Simulation summary

With MACE-MPA-0 (machine-learned potential), we obtain for S_{Se} (q = 0) in PbCdSSe (#160) (vs. pure elements, 28 atoms/cell) (remark: doubtful: it includes the strain energy of another functional's geometry) a defect formation energy of -0.05 eV.
Calculations on a neutral Mg vacancy (site 2 of 6) in Mg6S3SeTe2 (Pmm2) (24-atom cell, from the pure elements) with MACE-MPA-0 (machine-learned potential) yield a defect formation energy of 4.35 eV.
Calculations on Va_{Cs} (q = 0) in CsLaS2 (#166) ((0001) biaxial strain ε = +2% (indexed on the ordered crystal's axes), 28 atoms per cell, elemental reference states) with PBE+D3(BJ) (remark: doubtful: it includes the strain energy of another functional's geometry) yield a defect formation energy of 4.20 eV.
With PBE+D3, we obtain for N_{i} (q = 0) in alpha-GaN (36-atom supercell, N-rich conditions) (remark: doubtful: it includes the strain energy of another functional's geometry) a defect formation energy of 4.71 eV.
Calculations on a neutral Si vacancy (4-fold site) in LaIrSi3 (I4mm) (25-atom cell, from the pure elements) with DFT-PBEsol yield a defect formation energy of 2.47 eV.
With PBEsol+D3(BJ), we obtain for Va_{As} (q = 0) (site 2 of 2) in Al2PAs (#156) (vs. pure elements, 32 atoms/cell) (remark: doubtful) a defect formation energy of 3.76 eV.
Calculations on a neutral W vacancy (site 3 of 3) in NbW3S4Se4 (P3m1) (36-atom cell, from the pure elements) with PET-MAD-S 1.6 (machine-learned potential) (remark: doubtful: it includes the strain energy of another functional's geometry) yield a defect formation energy of 4.56 eV.
Calculations on a neutral Hg-on-S antisite (5-fold site) in Ba2CuHgS4 (P4/mmm) (32-atom cell, from the pure elements) with DFT-PBE (remark: doubtful: it includes the strain energy of another functional's geometry) yield a defect formation energy of 1.68 eV.
With DFT-PBE, we obtain for Va_{C} (q = 0) in Si2COS (#9) (vs. pure elements, 30 atoms/cell) (remark: doubtful: it includes the strain energy of another functional's geometry) a defect formation energy of 1.66 eV.
With DFT (r2SCAN), we obtain for Bi_{Fe} (q = 0) in rhombohedral BiFeO3 (#161) (vs. pure elements, 30 atoms/cell) a defect formation energy of 3.30 eV.
With PET-OMAD-S (machine-learned potential), we obtain for Va_{Mg} (q = 0) (next to 10 Cu and 2 Mg) in Mg3Cu5 (#21) (32-atom supercell, Mg-rich conditions) a defect formation energy of 1.23 eV.
Calculations on Se_{Te} (q = 0) in Cd4S2SeTe (#6) (vs. pure elements, 32 atoms/cell) with PET-OMat-S+D3(BJ) (machine-learned potential) yield a defect formation energy of -0.54 eV.
Calculations on a neutral Se vacancy (site 2 of 5) in Ga8Te2Se5S (Pm) (32-atom cell, from the pure elements) with PET-MAD-S 1.6+D3(BJ) (machine-learned potential) yield a defect formation energy of 3.56 eV.
With RPBE, we obtain for O_{i} (q = 0) in Li2IrReO6 (#146) (vs. pure elements, 40 atoms/cell) (remark: doubtful: it includes the strain energy of another functional's geometry) a defect formation energy of 2.38 eV.
With DFT (LDA), we obtain for Cu_{As} (q = 0) in lautite (CuAsS) (#62) (vs. pure elements, 24 atoms/cell) (remark: doubtful: it includes the strain energy of another functional's geometry) a defect formation energy of 0.87 eV.
Calculations on Va_{Li} (q = 0) (site 1 of 2) in Li2Zn (#8) (27-atom supercell, Zn-rich conditions) with DFT-PBE yield a defect formation energy of 0.56 eV.